Calculated properties

Sc2S2Se (space group Immm) / DFT (r2SCAN) / calculated minimum direct band gap 1.927 eV
GaIn3N3Sb (space group No. 25) / hybrid DFT (HSE06) / mean atomic volume 17.7 Å^3/atom
Fe2Sr2OS2Cl2 (space group No. 139), +2% [001] uniaxial strain / hybrid DFT (HSE06) / mean atomic volume 19.9 Å^3/atom
GeSiCSn (space group No. 9), at p = 2.5 GPa / PET-MAD-S 1.6+D3(BJ) (machine-learned potential) / mean atomic volume 17.2 Å^3/atom
CdGeN2 (space group No. 166) / DFT (r2SCAN) (remark: without LO-TO splitting) / ω_max(Γ) 920 cm^-1
Cs2ZrCl6 (cesium zirconium chloride) (space group No. 164), +0.5% [1-100] uniaxial strain / DFT (PBEsol) / lowest Γ-point phonon frequency excluding acoustic modes (imaginary reported as negative) 40.79 cm^-1
AgGaSe2 (silver gallium selenide) (space group No. 84) / DFT (PBEsol) / formation enthalpy -0.31 eV per atom [experimental value: AgGaSe2 (I-42d): formation enthalpy = -239.4 kJ/mol (298 K, EMF)]
YZrCu2 (space group Fm-3m) / DFT (PBEsol) (remark: doubtful) / net spin moment 0.14 μ_B/atom
Zr2GeN (space group No. 194) / WC / DOS near E_F (about ±0.2 eV) 0.430 states/eV per atom
intermetallic AgSn2 (space group No. 166) / DFT (PBEsol) / mean atomic volume 24.8 Å^3/atom
CdPSeS2 (space group No. 12) / DFT (LDA) / calculated E_g 1.33 eV
MgB2SiO6 (space group No. 148) / DFT (PBEsol) / formation enthalpy -2.65 eV per atom
ZrWS2Se2 (space group No. 156) / optB88-vdW (remark: without LO-TO splitting) / ω_max(Γ) 374 cm^-1
intermetallic TiMo2Al (space group No. 216) / MACE-MPA-0 (machine-learned potential) / lowest Γ-point phonon frequency excluding acoustic modes (imaginary reported as negative) 149.5 cm^-1
ScSb2S4Br (space group C2/m) / PET-MAD-S 1.6 (machine-learned potential) / lowest Γ-point phonon frequency excluding acoustic modes (imaginary reported as negative) 33.89 cm^-1
ordered In0.25Ga0.5Al0.25Sb (space group No. 111), (001) biaxial strain, ε_∥ = +2%, ε_⊥ = 0 / DFT (r2SCAN) / E_strain 8.433 meV atom⁻¹ / average in-plane normal stress (+ tensile, − compressive) 2.115 GPa